Simulation summary

Calculations on aqueous [SbCl3(OH)2]²⁻ (distorted square pyramidal, singlet) with ωB97M-V/SMD//B3LYP-D4 with no outer waters yield a smallest Sb–Cl Wiberg bond index (WBI) of 0.17, a largest Sb–Cl Wiberg bond order of 0.47, a smallest Sb–O(hydroxide) Wiberg bond index (WBI) of 0.64 and a greatest Wiberg bond index from Sb to a hydroxido ligand of 0.68.